Within DFT (r2SCAN), Al2Co (Fm-3m) is found to have a density of states within about 0.4 eV of the Fermi energy of 0.578 states/eV per atom.